crystal  space group  theory  calculated smallest valence-to-conduction band gap at the same k-point [eV]
Li₂Mg₂InGaO₆  #5  DD-r2SCANH  6.482